Calculated properties

1. amorphous form of Ga₂O₃, Ga atom (neighbours O at 1.87, 1.89, 1.89, 1.91 and 2.16 Å; nearest metal Ga at 2.80 Å; 4.59 Å from the defect) at an O vacancy (charge +1; the missing O was bonded to 3 Ga; nearest metals Ga at 1.7 Å, Ga at 2.3 Å, Ga at 3.1 Å, Ga at 3.3 Å and Ga at 3.6 Å): HSE06 on r2SCAN geometries (remark: not checked against measurements; a learned potential made the glass; this method's Ga and In couplings were 30 to 70% too small in two measured radicals; the isotropic part lacks core polarization; this form is never the stable one in HSE06) isotropic hyperfine parameter for ⁶⁹Ga 41.2 MHz, ⁶⁹Ga hyperfine tensor principal component with the smallest absolute value 39.4 MHz, gallium-69 principal hyperfine parameter A of intermediate magnitude 39.8 MHz, ⁶⁹Ga hyperfine coupling A_zz (largest-magnitude principal value) 44.4 MHz
2. an isolated pair of neutral S and Tc atoms, lowest electronic state found, spin-unrestricted: scalar-relativistic r2SCAN 2M_S at R = 0.25 Å 1, 2M_S at R = 0.3 Å 1, 2M_S at R = 0.35 Å 3, 2M_S at R = 0.4 Å 3, 2M_S at R = 0.45 Å 3, 2M_S at R = 0.5 Å 3
3. Si substituting for Co at the coincidence interface of Si-terminated CoSi2(111) with two sheets of graphene, most stable site, one antisite atom per 1.10 nm², matched at 3:7 surface cells, rotated by 10.9°, graphene strained by 0.1% and 0.1%: r2SCAN+rVV10 (remark: an idealized interface, with no sites tried inside the graphene) nearest-neighbour Si-Si distance of the antisite atom 2.39 Å, q_Bader(Si antisite) -0.44 e, atomic volume of the Si antisite from Voronoi tessellation 16.3 Å^3
4. one Ti atom on free-standing graphene with a divacancy whose 4 rim atoms are replaced by O: r2SCAN+rVV10 (remark: this method missed its lab check; a lower state that displaces an atom of the sheet isn't counted) binding energy at the global-minimum site with respect to the free atom, positive if bound 4.22 eV, most favourable site energy per Ti atom relative to bulk Ti 0.65 eV, energy of the most strongly bound site measured from the adatom state on the pristine sheet -2.72 eV
5. interstitial H in amorphous InGaZnO4: HISS (remark: a learned potential made the glass; not checked against measurements; leaves out levels buried in the valence band; some of its traps are shallow in r2SCAN, and may ionise in a larger cell) standard deviation over sites of the filled Kohn-Sham defect level (charge -1, as a hydroxyl beside two trapped electrons) 0.62 eV
6. gas-phase reaction Y(NiPr2)3 → Y(NiPr2)2 + NiPr2: a collision-limit estimate on PBE0-D3(BJ) (remark: not checked against measurements) maximum possible log10 k∞ at 200 °C, k∞ in s⁻¹ -18.6, maximum possible log10 k∞ at 300 °C, k∞ in s⁻¹ -11.6, maximum possible log10 k∞ at 400 °C, k∞ in s⁻¹ -6.8
7. amorphous In-Ga-Zn-O (In:Ga:Zn = 2:1:2), Zn atom (bonded to 4 O at 1.90 to 2.23 Å), quenched sample no. 1, free of defects: LAK on r2SCAN geometries (remark: such values missed their lab check; a learned potential made the glass) ⁶⁷Zn quadrupole coupling C_Q (eQV_zz/h) 35.3 MHz
8. gas-phase dissociation NMe2Pr⁺ → CH3NCH2CH2CH3 + CH3⁺, parent molecule: N,N-dimethylpropylamine: ωB97M-V//ωB97X-D3(BJ) (remark: not checked against measurements) D(0 K) 5.44 eV
9. Ni(CH₂CHCH₂)* ⟶ Ni(CH₂CHCH)* + H* at the Ni-terminated (100) facet of δ-phase Ni₂Si (lattice constants b < a < c): RPBE//rev-vdW-DF2 (remark: this method puts whole depositions too far uphill) ΔE_rxn (species adsorbed separately) 0.59 eV
10. wurtzite AlN with Mg on 16.7% of the cation sites and Hf on 16.7% of the cation sites, (0001) film at -1% biaxial strain, one quasi-random Al32Mg8Hf8N48 cell: GGA-PBEsol (remark: not checked against measurements) ε_⊥(0) relative to c at fixed strain 9.39, ε_33^S (static) 12.18
11. Hf₀.₅Zr₀.₅O₂, tetragonal, S.G. P42/nmc, 6.25% of cation sites occupied by Ti, polar-phase (111) in-plane lattice, ε_∥ = 0%, this phase in its lowest-energy epitaxial orientation, single quasirandom Hf₁₅Zr₁₅Ti₂O₆₄ supercell: LDA (remark: the same calculation in r2SCAN+rVV10 missed its lab check) total energy difference with respect to the Pca2_1 ferroelectric film 33.7 meV per formula unit
12. joint attack of HF and H₃O⁺ on Si(OH)₃-OGa(OH)₂(H₂O) (a cluster representing gallium silicate) that breaks the Si–O bond in water, associative mechanism, 3 additional explicit waters, preformed etchant complex at 1 mol/L: ωB97M-V/SMD//B3LYP-D4 (remark: this method missed its lab check; the change with temperature is unreliable; the metal has fewer neighbors than in many solids, so may react far more easily than its film; the metal may hold too few waters; forms with a further bridge, which can be much lower, were left out) overall free-energy barrier ΔG‡ (80 °C, largest climb from the reactants or any earlier minimum) 53.7 kJ mol⁻¹, per-bond log10 TST rate (rate in s⁻¹) for 1 M preassociated etchant at T = 80 °C 4.9
13. α-Al₂O₃ in R3̄c, P-on-Al substitution, charge -3, spin 1/2, about C1 symmetry, nucleus: O with 3 Al at 1.82 to 1.87 Å and 1 P at 1.87 Å, 1.87 Å from the atom with the most spin: HSE06 (remark: this charge is never the stable one) ¹⁷O HFC principal value A_ii (lowest in magnitude) -36.1 MHz, ¹⁷O A-tensor eigenvalue of intermediate magnitude -36.7 MHz, oxygen-17 hyperfine interaction tensor eigenvalue farthest from zero -70.0 MHz, core contribution to the ¹⁷O Fermi contact term 7.74 MHz
14. CH₂CHOH/Mo(110): RPBE//rev-vdW-DF2 (remark: the same calculation in rev-vdW-DF2 missed its lab check on binding energies) ΔG of adsorption at 200 °C and a pressure of 10 Pa, harmonic adsorbate model 0.49 eV, ΔG of adsorption at 300 °C and a pressure of 10 Pa, harmonic adsorbate model 0.77 eV, ΔG of adsorption at 400 °C and a pressure of 10 Pa, harmonic adsorbate model 1.05 eV
15. C on O's site in a stack of amorphous Ta₂O₅ between TiN(001) electrodes with 5.2 more O per nm², electrode termination layer at interface 1, bonded to 1 Ta and 1 Ti atoms, sheet density 8.6×10¹³/cm²: LAK (remark: one site in one model; the defect moves or rebonds away from this site; includes a wider rearrangement of the stack; only its sign was checked against measurements) electron barrier shift (positive for an increase in effective work function) 0.02 eV
16. a 3-atom Al cluster on TiN(111), with a full layer of O in the places of the next N, lowest form found, unreacted with the surface: GGA-PBEsol (remark: the same calculation in r2SCAN+rVV10 missed its lab check; an idealized termination) cluster binding energy per atom vs. separated adatoms on the surface (positive = bound) -0.14 eV, E_(N−1) + E_1 − E_N (adsorbed clusters and isolated adatom) -0.23 eV, excess energy per atom relative to the bulk metal 0.21 eV, average energy per atom needed to remove all atoms of the cluster from the surface to vacuum as free atoms 3.60 eV
17. amorphous In-Ga-Zn-O (In:Ga:Zn = 1:3:6), Zn atom (bonded to 4 O; to 6 O without the defect; 3.44 Å from the defect) at an O vacancy holding one H (charge -1; as H on metal; the missing O was bonded to 2 In, 1 Ga and 1 Zn; nearest metals In at 2.0 Å, Zn at 2.0 Å, Ga at 2.5 Å, In at 2.6 Å and Zn at 3.1 Å): r²SCAN (remark: such values missed their lab check; a learned potential made the glass; the structure isn't a minimum in HSE06; metals trap two of the electrons, and in HSE06 such forms are almost never as stable as charge +1; includes a lasting rearrangement of the glass) ⁶⁷Zn quadrupole coupling C_Q (eQV_zz/h) -17.0 MHz, EFG asymmetry parameter η 0.65
18. monoclinic ZrO₂, Zr vacancy, charge -3, spin 1/2, about C1 symmetry, nucleus: Zr with 7 O at 2.07 to 2.25 Å, 3.2 Å from the atom with the most spin: HSE06 (remark: this charge is never the stable one; the isotropic part lacks core polarization) b(⁹¹Zr) (axial hf coupling, A∥ = a + 2b) -0.07 MHz
19. an isolated pair of neutral Al and Au atoms, lowest electronic state found, head-on collision, by centre-of-mass energy: scalar-relativistic PBE0 (remark: not checked against measurements) minimum approach distance at an energy of 1 eV 1.752 Å, minimum approach distance at an energy of 3 eV 1.675 Å, minimum approach distance at an energy of 10 eV 1.513 Å, minimum approach distance at an energy of 30 eV 1.303 Å, minimum approach distance at an energy of 100 eV 1.045 Å, minimum approach distance at an energy of 300 eV 0.804 Å
20. In at the coincidence interface between Cu(111) and bcc Ta(110), on the Cu site 3.1 Å from the interface, 1 solute atom per 0.78 nm², 14:10 surface cell match, 10.2° rotation, Ta strained by 3.1% and -2.7%: r²SCAN (remark: not checked against measurements; an idealized interface, with no sites tried inside the Ta) energy change on moving the solute from a substitutional site in bulk Cu to the segregation site -0.30 eV
21. monoclinic HfO₂, F–F defect pair (F_O–F_O), most stable configuration of each charge state: r²SCAN (remark: one charge would lose its carrier to a band; not checked against measurements) acceptor ionization energy (0/−) 4.65 eV, pressure coefficient of ε(0/-1) − E_V 14 meV/GPa, d[E_C − ε(0/-1)]/dP -9 meV/GPa
22. amorphous In-Zn-O with In:Zn = 1:5, O atom (bonded to 4 Zn; to 1 In and 3 Zn without the defect; 2.23 Å from the defect) at interstitial H (charge -1; as a hydroxyl; nearest metals Zn at 2.4 Å, Zn at 2.5 Å, Zn at 2.5 Å, Zn at 2.5 Å and Zn at 2.6 Å): r²SCAN (remark: not checked against measurements; a learned potential made the glass; it may ionize in a larger cell; metals trap two of the electrons, and in HSE06 such forms are almost never as stable as charge +1; without the cell's charged background, about 0.2 eV higher per unit of positive charge; with the core hole its sign may differ) O 1s BE shift (initial state only) vs. mean O BE of the defect-free film -0.22 eV, initial-state ΔBE(O 1s) vs. the same atom without the defect 0.01 eV
23. extra Al atom in amorphous SiOₓ with x = 1.75, charge state q = 0, lowest-energy site per supercell, averaged over supercells: r²SCAN (remark: the glass is a bond-switching model) total spin moment M_tot 1 μB
24. C at the Σ11 (332)[1-10] symmetric tilt grain boundary in fcc Cu, 0.83 solute atoms per nm²: RPBE (remark: the same calculation in r2SCAN missed its lab check) energy change on moving the solute from its most stable bulk Cu site to the most stable segregation site (negative if bound) -0.64 eV